First-principles data

Crystal	Space group	System	Method	Remark	Result
hcp Re	P63/mmc	+1.6% uniaxial strain along [1-100], other dimensions held	DFT (LDA)	doubtful	mean Fermi velocity 4.810 10⁵ m/s
SSe7TiW3	No. 156	-	PBE+D3(BJ)	-	volume 19.8 Å³/atom